DFT results

TM run on intermetallic MoTiAl2 (P4/mmm) finished: energy of formation = -0.3 eV/atom
MS-PBEl run on hcp Ru, -2% [1-100] uniaxial strain finished: density of states within about 0.2 eV of the Fermi level = 0.752 states/eV per atom, mean Fermi velocity = 6.807 10⁵ m/s, uniaxial stress, positive in tension = -11.99 GPa
HSE06 run on MgB2C2 (Pnnm) (remark: doubtful: it includes the strain energy of another functional's geometry) finished: energy of formation = -0.2 eV/atom
GLLB-SC run on alpha-Ga2O3 (R-3c) finished: calculated band gap = 4.9 eV; vs experiment: band gap = 5.1 eV (α, corundum)
r2SCAN run on palladium silicide (Pd2Si3) (P63/mmc), +2.4% uniaxial deformation along [0001], cell otherwise fixed finished: calculated band gap = 0.0 eV
PBEsol run on L12 Mn3Ge (Pm-3m), +1% biaxial strain in the (001) plane finished: volume = 12 Å³/atom
r2SCAN run on Ca4N2ClI (P-6m2) (remark: without LO-TO splitting) finished: top optical phonon = 493 cm-1
HSE06 run on cesium rubidium gold bromide (Cs3Rb3Au2Br4) (C2/m) (remark: doubtful: it includes the strain energy of another functional's geometry) finished: energy of mixing from Rb3AuBr2 and Cs3AuBr2 in the Immm structure = 4.332 meV/atom
PBEsol run on magnesium zinc selenide (MgZn5Se6) (Pmm2) finished: energy of formation = -0.8 eV/atom
HSE12s run on intermetallic Pd2Tl3 (P-3m1) finished: lowest optical phonon at the zone centre (negative if imaginary) = 60.31 cm⁻¹
r²SCAN+D3(BJ) run on GeSnS2Se2 (Cm) finished: density = 4.969 g/cm³, mean distance to the nearest neighbour = 2.497 Å, lattice constant a = 13.64 Å, lattice constant b = 3.631 Å, lattice constant c = 6.280 Å, β of the conventional cell = 117.3 °
PBEsol run on intermetallic MnFeSn2 (Fm-3m) (remark: without LO-TO splitting) finished: top optical phonon = 183 cm-1